DFT results

Task: estimate the rev-vdW-DF2 result for SiH3 adsorbed on Ni/Si-terminated NiSi(111) precovered with 1.9 (Cp) per nm² (1.54 nm² cell).
Answer: shortest bond from adsorbate Si to surface Si 2.36 Å and Si-H bond length within the adsorbate 1.50 Å

Task: estimate the r²SCAN ΔSCF result for the Hf_Si-F_O complex in α-quartz silica (charge -1, atom: F with 1 Hf at 1.97 Å and 1 O at 2.54 Å, part of the defect) (remark: such values missed their lab check, which had only other elements).
Answer: core-level F 1s binding-energy shift (relative to F on O's site at charge +1) -7.45 eV, initial-state part of the F 1s shift (relative to F on O's site at charge +1) -6.69 eV and final-state (screening) part of the F 1s shift (relative to F on O's site at charge +1) -0.76 eV

Task: estimate the ωB97M-V//ωB97X-D3(BJ) result for the gas-phase dissociative ionization e⁻ + CaO → Ca + O⁺ + 2 e⁻ (remark: not checked against measurements).
Answer: thermochemical threshold energy at 0 K 17.65 eV

Task: estimate the optB88-vdW//rev-vdW-DF2 result for the reaction CH2CHCHNC* → CH2CHCH* + CN* on Ni-terminated δ-Ni2Si(100) (axes b < a < c) (remark: not checked against measurements).
Answer: reaction energy (each species adsorbed separately) -0.03 eV

Q: What does r2SCAN give for an O atom (bonded to 1 In, 1 Ga and 1 Zn at 1.84 to 2.05 Å) (the higher in coupling of 2 such) in amorphous InGaZnO4 of low density (4.75 g/cm³) (defect-free, quenched sample 5) (remark: such values missed their lab check; a learned potential made the glass)?
A: The quadrupole coupling C_Q of ¹⁷O is 5.52 MHz and the field-gradient asymmetry η is 0.58.

Task: estimate the r2SCAN result for an O atom (bonded to 2 In and 1 Ga; 3.81 Å from the defect) at an O vacancy holding one H (charge -1; as H on metal; the missing O was bonded to 2 In, 1 Ga and 1 Zn; nearest metals Ga at 2.1 Å, In at 2.1 Å, Zn at 2.4 Å, In at 2.5 Å and In at 3.6 Å) in amorphous In-Ga-Zn-O (In:Ga:Zn = 3:2:1) (remark: such values missed their lab check; a learned potential made the glass; metals trap two of the electrons, and in HSE06 such forms are almost never as stable as charge +1; includes a lasting rearrangement of the glass).
Answer: quadrupole coupling C_Q of ¹⁷O 5.54 MHz and field-gradient asymmetry η 0.42

Q: What does transition-state theory on rev-vdW-DF2//r²SCAN+rVV10 give for the reaction N-H* + SiMe2(C2H4CF3)(NMe2) → N-SiMe2(C2H4CF3)* + HNMe2 (SiMe2(C2H4CF3)(NMe2) = (dimethylamino)dimethyl(3,3,3-trifluoropropyl)silane) on a-Si3N4 with an areal density of 4.3 per nm² for NH2 and 4.3 per nm² for NH (lateral cell area 1.16 nm², under 10 Pa of gas) (remark: this method missed its lab check on sticking probabilities; its edge-sharing tetrahedra may be unusually reactive; one patch of a glass that a learned potential made; the slab has a lower form)?
A: The log10 of the net rate per site in s⁻¹, ignoring competing reactions (150 °C) is -11.5, the log10 of the net rate per site in s⁻¹, ignoring competing reactions (250 °C) is -10.0, the log10 of the net rate per site in s⁻¹, ignoring competing reactions (350 °C) is -9.0 and the log10 of the net rate per site in s⁻¹, ignoring competing reactions (450 °C) is -8.3.

Task: estimate the PBEsol result for ZrO2 in the monoclinic P21/c structure with 1.56% O-site vacancies, uncompensated (sharing the in-plane lattice of the polar phase's (111) film at 0% biaxial strain, in the orientation where its own energy is lowest, Zr32O63 computational cell) (remark: not checked against measurements; the monoclinic phase is strongly distorted).
Answer: mean static permittivity (at fixed strain) 26.0, static permittivity normal to the film (at fixed strain, with its long axis at about 55° to the film's normal, its twofold axis at about 55° to the film's normal and the normal within its acute angle) 22.9, mean optical permittivity 5.51, lowest principal static permittivity (at fixed strain) 17.9, middle principal static permittivity (at fixed strain) 24.7 and highest principal static permittivity (at fixed strain) 35.5

Q: What does harmonic transition-state theory on r²SCAN+rVV10//rev-vdW-DF2 give for the reaction cyclo[CH(Si)CHCHCHCH]* → (Cp)* + Si* on Si-terminated C49-TiSi2(021) (axes a < c < b) (remark: the same calculation in rev-vdW-DF2 missed its lab check on barriers)?
A: The log10 of the forward rate constant in s⁻¹ (200 °C) is 5.9, the log10 of the forward rate constant in s⁻¹ (300 °C) is 7.0, the log10 of the forward rate constant in s⁻¹ (400 °C) is 7.8 and the log10 of the backward rate constant in s⁻¹ (300 °C, per site at unit coverages) is 7.9.

Task: estimate the PBEsol + Landauer transport result for Al at the Σ5 (310)[001] symmetric tilt grain boundary in bcc Mo (substitutional solute on the Mo site, 1.27 atoms nm⁻²) (remark: the same calculation in r2SCAN missed its lab check on pure metals' clean boundaries; may not be converged).
Answer: specific resistance added to the clean boundary's 0.141 fΩ m², specific resistance 0.778 fΩ m², mean electron reflection probability 49.6 % and Landauer conductance per area 0.6376 ×10¹⁵ S/m²

Q: What does optB88-vdW//rev-vdW-DF2 give for CNH* -> CN* + H* on RhSi(011) with the MnP structure, Si-terminated, in the b < a < c setting (remark: the same calculation in rev-vdW-DF2 missed its lab check)?
A: The activation barrier from the adsorbed reactant is 0.91 eV.

Q: What does optB88-vdW//r²SCAN+rVV10 give for the reaction Si-H* + RuCp2 → Si-Ru(C5H5)* + CpH (RuCp2 = bis(cyclopentadienyl)ruthenium) on H-passivated Si(100)-2×1 with each dimer atom bonded to one H (1.18 nm² supercell) (remark: r2SCAN+rVV10 missed its lab check on barriers)?
A: The activation barrier (from the adsorbed state) is 1.75 eV and the transition-state energy (relative to the separated reactants) is 1.06 eV.

Task: estimate the LAK + Boltzmann transport with a constant mean free path result for orthorhombic LaPdIn2 (Cmcm) (r2SCAN-relaxed structure, a < c < b) (remark: the same calculation in r2SCAN missed its lab check).
Answer: apparent carrier density from the size of the mean Hall coefficient at 295 K 3.51 ×10²² cm⁻³ and Hall mobility at 295 K per nm of mean free path 0.998 cm²/(V s)

Task: estimate the r²SCAN on r²SCAN+rVV10 geometries result for a surface O atom (bonded to Al, and to Si of the adsorbate; 0.5 Å above the adsorbate-free surface's top heavy atom) beside intact adsorbed Si2Cl6 on hydroxylated α-Al2O3(0001) (15.3 bridging OH/nm²) (surface coverage 0.73 nm⁻²) (remark: partly dissociated, with a bond stretched by over 18%; a bond of the surface opens).
Answer: Bader charge of O (ground state) -1.61 e and Bader charge of O (with the core hole, counting its charge) -0.93 e

Task: estimate the PBE0-D3(BJ)//ωB97X-D3(BJ) result for GaH⁻ formation by electron attachment to gas-phase GaH2 with loss of a neutral hydrogen atom (remark: not checked against measurements).
Answer: thermochemical threshold energy at 0 K 1.47 eV

Q: What does RPBE give for Ru Σ7 (0001) twist GB (hcp) with Mo (areal solute density 1/1.33 nm⁻²) (remark: only its sign in r2SCAN was checked against measurements)?
A: The Rice-Wang change in the work of separation per solute atom (negative if embrittling) (solute left where the cleavage finds it) is 0.09 eV.

Q: What does LDA give for TiO2 (rutile) ((111) epilayer, biaxial strain -3%, SG Cm) (remark: not checked against measurements)?
A: The strain energy relative to the stress-free cell is 80.6 meV per formula unit and the mean in-plane stress (positive if tensile) is -15.0 GPa.

Task: estimate the r²SCAN+rVV10 result for the removal of one surface atom as AlBr3(g) on AlN(0001) surface with 3/4 ML NH2 and 1/4 ML NH3 atop Al, after substitution of Br for 6.0 NH2 per nm² (1.00 nm² surface cell) (remark: not checked against measurements; a rebuilt layer, which a real surface needn't reach; an upper bound; the polar slab has an unscreened field).
Answer: removal energy (at the easiest site found, with any ligands taken from the surface) 3.91 eV

Q: What does r²SCAN+rVV10 give for the etch step *HfF5 + *O + HF(g) + H2O(g) → *HfF5-F + *O-H + H2O(g) (HF splitting its H-F bond over HfF5 and O, with H2O as the proton's relay) on amorphous HfO2 surface with an F coverage of 6.7 nm⁻² (at a site where one Hf atom starts bonded to F at 1.89, F at 2.06, F at 2.09, F at 2.15, F at 2.16, O at 1.96 Å, 1.19 nm² cell) (remark: one patch of a glass that a learned potential made; one site of one small amorphous model; the saddle may be that of another motion; the surface is metastable, as it has a lower form)?
A: The Hf-F distance at the transition state (a bond that the reaction forms) is 2.28 Å, the O-H distance at the transition state (a bond that the reaction forms, shorter of two) is 1.49 Å, the O-H distance at the transition state (a bond that the reaction forms, longer of two) is 2.45 Å, the F-H distance at the transition state (a bond that the reaction breaks) is 0.99 Å, the O-H distance at the transition state (a bond that the reaction breaks) is 0.97 Å and the lower bound on the transition state's imaginary frequency is 101 cm-1.

Q: What does r²SCAN + spin-orbit coupling + Boltzmann transport with a constant mean free path give for Zr2NiP2 (P63/mmc) (r2SCAN structure) (remark: the same calculation in r2SCAN missed its lab check)?
A: The apparent carrier density from the size of the mean Hall coefficient at 295 K is 0.419 ×10²² cm⁻³ and the Hall mobility at 295 K per nm of mean free path is 3.31 cm²/(V s).

Task: estimate the one-shot HSE06 on r²SCAN+rVV10 orbitals and geometries result for a freestanding ZrO2 membrane with (110) faces and 8 cation layers, derived from the polar oIII polymorph (Pca2_1) (polar axis [001], 1 added O (peroxo) per side per 37 Å² cell) (remark: not checked against measurements).
Answer: surface energy (mean of both faces, relative to the crystal and free O2 at 0 K) 1.6 J/m², energy relative to the bulk monoclinic (P21/c) phase and free O2 at 0 K 526.6 meV per cation, energy of the crystal that it was cut from relative to the bulk monoclinic (P21/c) phase 62.4 meV per cation, energy change from the bare film (per O added as a peroxide, taking up O2, negative if favorable) 0.161 eV and change in ionisation energy from the bare film (from the bulk band edge, mean of both faces) 0.53 eV

Q: What does ωB97M-V//ωB97X-D3(BJ) give for the gas-phase dissociative ionization e⁻ + CCl2Br → CCl2 + Br⁺ + 2 e⁻ (remark: not checked against measurements)?
A: The thermochemical threshold energy at 0 K is 13.82 eV.

Q: What does CCSD(T)//ωB97X-D3(BJ) give for the dipolar dissociation (DD) channel e⁻ + IrF4 → F⁻ + [IrF3]⁺ + e⁻ (gas phase) (remark: not checked against measurements; includes a large, rough spin-orbit shift; a ground state's spin is unsure)?
A: The thermochemical threshold energy at 0 K is 11.28 eV.

Task: estimate the rev-vdW-DF2 result for the detachment of the N,N'-dimethylacetamidinate ligand from Al(Me-amd)I* to form AlI* + Me-amd* on IrAl(110) with a mixed Al–Ir top layer (Me-amd: N,N'-dimethylacetamidinate) (remark: this method puts whole depositions too far uphill).
Answer: reaction energy (each species adsorbed separately) 0.36 eV

Q: What does r²SCAN-D4//ωB97X-D3(BJ) give for gaseous Nb(NMe2)3⁻ (quartet, anion of: tris(dimethylamido)niobium) (remark: a ground state's spin is unsure)?
A: The electronic energy of the doublet relative to the quartet is 0.11 eV.

Q: What does r²SCAN+rVV10 give for polar orthorhombic (Pca21) HfO2 with Sc on 12.5% of the cation sites and compensating vacancies on 3.12% of the O sites (stress-free, one quasi-random Hf28Sc4O62 cell, uniform polarization reversal with the polar and spacer layers swapping roles) (remark: not checked against measurements)?
A: The switching barrier is 61.8 meV per formula unit, the energy of the reversed state relative to the start, with the dopants left in place is 27.6 meV per formula unit and the spontaneous polarization (half the charge switched along c) is 44.9 μC/cm².

Q: What does harmonic transition-state theory on rev-vdW-DF2 give for scission of chemisorbed Co(PF2) into adsorbed Co and adsorbed PF2 on Al/Co-terminated CoAl(110) (remark: this method missed its lab check on barriers)?
A: The log10 of the forward rate constant in s⁻¹ (200 °C) is 11.2, the log10 of the forward rate constant in s⁻¹ (300 °C) is 11.4 and the log10 of the forward rate constant in s⁻¹ (400 °C) is 11.6.

Q: What does HSE06 on r²SCAN geometries give for an O atom (bonded to 1 In and 3 Zn; to 3 Zn without the defect; 3.84 Å from the defect) at an O vacancy holding one H (charge -1; as H on metal; the missing O was bonded to 1 In, 1 Ga and 2 Zn; nearest metals In at 1.9 Å, Ga at 1.9 Å, Zn at 2.4 Å, Zn at 2.4 Å and Zn at 3.4 Å) in amorphous In-Ga-Zn oxide (In:Ga:Zn = 2:1:3) (remark: such values missed their lab check; a learned potential made the glass; it may ionize in a larger cell; metals trap two of the electrons, and in HSE06 such forms are almost never as stable as charge +1)?
A: The quadrupole coupling C_Q of ¹⁷O is -2.87 MHz.

Task: estimate the RPBE//rev-vdW-DF2 result for the Rh(111) surface with a layer of adsorbed MeCp ligands (surface cell area 1.01 nm²) (remark: not checked against measurements; a forced packing, past saturation).
Answer: mean formation energy per adsorbate (4.0 per nm², against CH4(g) and H2(g)) 7.96 eV

Q: What does HSE06-D3(BJ)//r²SCAN+rVV10 give for the reaction Mg* + F* + Al(CH3)3(g) → Mg(CH3)* + AlF(CH3)2(g) at a top Mg atom (originally bonded to 5 F) on MgF2(110) (1.58 nm² surface cell) (remark: not checked against measurements; a state may be metastable)?
A: The reaction energy of the ligand's uptake is 1.37 eV.

Task: estimate the ωB97M-V//ωB97X-D3(BJ) result for Co(CO)3⁺ formation from gaseous CoF(CO)3⁺ by neutral loss of F (remark: not checked against measurements; a ground state's spin is unsure).
Answer: dissociation energy at 0 K 3.21 eV

Q: What does PBE0-D3(BJ) give for the gas-phase reaction NiCl2(AsH3) → NiCl2 + AsH3 (remark: this method missed its lab check)?
A: The bond dissociation enthalpy at 298 K is 66.1 kJ/mol and the reaction entropy at 298 K and 1 bar is 106 J/(mol K).